DFT results

Task: estimate the r2SCAN result for Sn3Th3Ba2C (P63/mcm, No. 193).
Answer: calculated electronic band gap 0.00 eV

Q: What does r2SCAN give for Rh6Co5Ge (P-3m1, No. 164)?
A: The rigidity modulus is 88 GPa and the E is 231 GPa.

Task: estimate the r2SCAN result for ordered Zr0.5Ti0.5Ni3 (P63/mmc, No. 194).
Answer: v_F (rms) 3.70 10⁵ m/s, a-axis plasma energy ħω_p 2.43 eV, unscreened plasma frequency along b 2.43 eV and ω_p,c 2.47 eV

Q: What does r2SCAN give for Y2Ba3O6 (Cmce, No. 64)?
A: The E_f is -3.23 eV atom⁻¹.

Q: What does r2SCAN give for Rb2Mg7Mo12O32 (P3m1)?
A: The volume is 12.0 Å³ per atom.

Task: estimate the HSE06+MBD-FI (on r2SCAN+D4's structures) result for ScTe3 (P21/m) (scheme: MBD-FI, parts: layers).
Answer: HSE06+MBD-FI exfoliation energy 21.0 meV Å⁻²

Q: What does r2SCAN give for the (111) surface of Cd (Fm-3m)?
A: The work function is 3.94 eV.
In the lab, Cd (hexagonal close packed, P63/mmc) shows a work function of 4.22 eV.

Task: estimate the learned potential, on a structure that it relaxed and DFT didn't result for the (100) facet of RuCoSi2 (P21, No. 4).
Answer: MLIP adsorption energy of H (MLIP-relaxed structure, no DFT relaxation) -0.28 eV